First-principles data

Measurements on CrSi2 (P6222) find a band gap of 0.3 eV (300 K). We ran CAM-B3LYP on hexagonal CrSi$_{2}$ and found that its calculated largest gap near E$_{F}$ is 4.122 eV and its calculated occupied-unoccupied gap is 4.122 eV.
We ran r2SCAN+D3(BJ)-ATM+SOC on chlorine on the selenium site (ClSe) (3-fold site) in laitakarite (Bi$_{4}$Se$_{3}$) (1 in 12) and found that its ΔE$_{sub}$ is -0.46 eV.
We ran DFT (LDA) on Ta$_{3}$VSe$_{10}$ [Pm, No. 6] (remark: doubtful: it includes the strain energy of another functional's geometry) and found that its alloy formation enthalpy from the Pmmn parent compounds V$_{2}$Se$_{5}$ and Ta$_{2}$Se$_{5}$ is 2.723 meV atom⁻¹.
When Ir substituting for Rh in Sr3ScRhO6 [R-3c] (1 in 4) is calculated with RS-DDH, the calculated largest gap near E$_{F}$ is 4.430 eV and the calculated occupied-unoccupied gap is 4.430 eV.
We ran DFT-PBEsol on the (001) surface of HfPd4Au4 [I4/mmm] (7.8 Å film) and found that its density of states N(E) averaged over approximately E$_{F}$ ± 0.2 eV is 0.441 states/eV per atom.
We ran DFT-HSE06 on Sr$_{2}$AgZn$_{4}$Ga$_{3}$ [C222, No. 21] and found that its density of states N(E) averaged over approximately E$_{F}$ ± 0.4 eV is 0.365 states/eV per atom.
We ran revTPSS on a two-dimensional structure of InSbSSe$_{2}$ [P3m1, No. 156] (2 layers) (remark: doubtful) and found that its electron affinity (EA) is 4.43 eV.
When tellurium on the bromine site (TeBr) in PtBr$_{2}$I$_{2}$ [C2/m, No. 12] (1 in 10) is calculated with r2SCAN+rVV10, the ΔE$_{sub}$ is 1.41 eV.
We ran TM on the (110) surface of CaMgAu2 [P4/mmm] (12.1 Å film) (remark: doubtful: it includes the strain energy of another functional's geometry) and found that its specific surface energy is 0.89 J/m2.
We ran r2SCAN+D3(BJ) on ZrVSe$_{4}$ [P2/m, No. 10] and found that its incompressibility is 36 GPa.
When a (100)-oriented surface of CaSc$_{2}$Pd$_{2}$ [P4/mbm, No. 127] (3.9 Å film) is calculated with HISS, the calculated electronic band gap is 0.00 eV.
We ran SOGGA on Ga$_{3}$Al$_{3}$As$_{2}$Sb$_{4}$ [P3m1, No. 156] and found that its calculated occupied-unoccupied gap is 0.000 eV.